Computed values

formula & space group & system & theory & remark & result \\
\hline
the gas-phase dissociation InMe⁻ → In + CH3⁻ & - & - & ωB97M-V//ωB97X-D3(BJ) & not checked against measurements; more diffuse functions might bind the anion more & fragmentation energy at 0 K 2.27 eV \\
interstitial oxygen in a stack of amorphous Al$_{2}$O$_{3}$ sandwiched between Ru(0001) electrodes & - & 1.4 Å from the electrode's outer plane at interface 1, 10.5×10¹³ per cm² & LAK & one site in one model & Bader charge transfer from defect to electrode, in electrons gained by the electrode -1.06; oxygen Bader charge -1.38 e \\
tin at the coherent interface between copper (111) and bilayer hexagonal BN & - & one solute atom per 0.66 nm², matched at 1:1 surface cells, rotated by 0°, BN strained by 0.7% and 0.7% & r2SCAN+rVV10 & the same calculation in r2SCAN missed its lab check; an idealized interface, with no sites tried inside the BN & free-surface minus interface segregation energy per solute atom (Rice-Wang, negative = embrittling), with the solute on the Cu fracture surface -0.42 eV; W$_{sep}$(segregated) − W$_{sep}$(clean), solute on the Cu free surface -0.10 J/m² \\
NiCl2(10-14) & - & reaction Ni* + 2 Cl* + CH3COOH(g) → Ni vacancy + NiCl(CH3COO)(g) + HCl(g) at a top Ni atom (originally bonded to 5 Cl), 1.44 nm² cell & RPBE//r2SCAN+rVV10 & r2SCAN+rVV10 missed its lab check on which materials etch & net reaction energy per atom removed 1.78 eV \\
β-trisilicon tetranitride & P6$_{3}$/m, hexagonal & O$_\text{i}$-O$_\text{i}$ complex, charge 0, on the N site with 3 Si at 1.73 to 1.74 Å & r2SCAN & such values missed their lab check & N 1s binding energy shift from the defect-free crystal in the initial-state approximation, for one atom 2.9 Å from the defect centre (lower value of 2 site types at this distance) -0.56 eV; initial-state ΔE$_{B}$(N 1s) w.r.t. perfect crystal (one atom at r = 2.9 Å from defect center, higher-valued of 2 site types at this r) -0.38 eV; N 1s binding energy shift from the defect-free crystal in the initial-state approximation, for one atom 3.1 Å from the defect centre (lower value of 2 site types at this distance) -0.36 eV; initial-state ΔE$_{B}$(N 1s) w.r.t. perfect crystal (one atom at r = 3.1 Å from defect center, higher-valued of 2 site types at this r) 0.16 eV; initial-state ΔBE(Si 2p) vs. defect-free crystal (single atom at r = 3.2 Å from defect center) -0.10 eV; initial-state ΔBE(N 1s) vs. defect-free crystal (single atom at r = 3.3 Å from defect center) -0.02 eV \\
gas-phase unimolecular decomposition of the WF$_{2}$Cl cation to WF$_{2}$ + Cl⁺ & - & - & ωB97M-V//ωB97X-D3(BJ) & not checked against measurements; a ground state's spin is unsure & fragmentation energy at 0 K 8.39 eV \\
wurtzite-phase AlN in which 4.17% vacancies on the cation sublattice are compensated by 4.17% vacancies on the nitrogen sublattice & - & stress-free, Al46N46 cell, lowest unconstrained path found for polarization reversal in 48 formula units & r2SCAN+rVV10 & - & volume per cation site at the transition state 21.40 Å^3; lattice parameter ratio c/a of the transition-state structure 1.617; calculated band-gap energy (at the transition state) 2.64 eV \\
gaseous Hf(SiH3)(OMe)3 & - & name: trimethoxo(silyl)hafnium & PBE0-D3(BJ)//ωB97X-D3(BJ) & not checked against measurements & ionization energy without geometry relaxation 8.51 eV; adiabatic IE 7.79 eV \\
gas-phase reaction Ta(OtBu)5 + HF → TaF(OtBu)4 + tBuOH & - & - & ωB97M-V//PBE0-D3(BJ) & not checked against measurements & ΔrH(298 K) -51.5 kJ mol⁻¹; ΔG$_{r}$ at 298 K and 1 bar -72 kJ mol⁻¹; ΔG$_{r}$ at 500 K and 1 bar -87 kJ mol⁻¹; ΔG$_{r}$ at 700 K and 1 bar -101 kJ mol⁻¹ \\
gas-phase DI channel e⁻ + HfFCl$_{3}$ → 2e⁻ + HfFCl$_{2}$⁺ + Cl & - & - & CCSD(T)//ωB97X-D3(BJ) & not checked against measurements & thermochemical onset at 0 K 13.11 eV \\
a 3-atom Mo cluster on monolayer WS2 & - & unreacted with the surface & rev-vdW-DF2 & the same calculation in r2SCAN+rVV10 missed its lab check; the flat form isn't level & energy of the heaped or upright form less the flat-lying form -0.04 eV \\
hydroxylated monoclinic ZrO$_{2}$ ($\bar{1}$11) surface with a bridging OH density of 4.5 nm⁻² & - & reaction O-H* + MoCl5 → O-MoCl4* + HCl at a full inhibitor layer of (dimethylamino)trimethylsilane (bound by SiMe3(NMe2) + H* → SiC3H9* + C2H7N; 3.0 per nm²), less one molecule per cell,, 1.33 nm² cell, gas at 10 Pa & transition-state theory on rev-vdW-DF2//r2SCAN+rVV10 & not checked against measurements; from a constrained structure, not a true saddle; with estimated vibrations & Arrhenius parameter E$_{a}$ for the rate constant from the adsorbed state at 400 °C 0.41 eV; log10(k/s⁻¹) from the adsorbed state at 400 °C 10.5; log10(k_−1/s⁻¹) for the reverse step at 400 °C 10.4; lg of the reactive collision probability at the surface at 400 °C 0.0 \\
fcc platinum & - & boron interstitial migration, path: the lowest for long-range travel & PBEsol & this method missed its lab check & migration volume ΔV$_{m}$ = ∂E$_{m}$/∂P 2.6 Å^3; rate of change of the diffusion barrier with equibiaxial tensile strain in the (111) plane, lowest value over orientations -259 meV/%; biaxial strain sensitivity of the activation energy for migration, (111) plane, tension positive, signed maximum over orientations 38 meV/%; strain coefficient of the migration energy under uniaxial tension along [100] -8 meV/% \\
Ce(NH$_{3}$)(OH)(H$_{2}$O)$_{7}$³⁺ (aq) & - & capped square antiprismatic, singlet & B3LYP-D4/C-PCM with no outer waters & - & largest harmonic wavenumber 3831 cm^-1 \\
(2×1)-reconstructed Si(100) surface with each dimer atom capped by a single H & - & band of the Si-C stretch of CH2 bonded to C and Si (mixed with the skeletal bend at Si bonded to C, two Cl and Si; one mode per cell) at the reacting site after the step Si-H* + Si(nPr)Cl3 → Si-Si(nPr)Cl2* + HCl, 1.2 nm² cell & PBEsol & not checked against measurements; the product may have lower forms; rough, from few k-points & IR intensity per cell summed over both in-plane directions 62 km/mol \\
rearrangement of Ti(NH$_{2}$)F$_{4}$* into Ti(HF)(NH)F$_{3}$* on the N/Ti termination of TiN(100) & - & - & harmonic transition-state theory on RPBE//rev-vdW-DF2 & no saddle, and the path may rise further & log10(k$_{f}$/s⁻¹) at 200 °C -3.5; log10(k$_{f}$/s⁻¹) at 300 °C -0.7; log10(k$_{f}$/s⁻¹) at 400 °C 1.3; base-10 logarithm of the reverse reaction rate constant in s⁻¹ at 300 °C 12.8 \\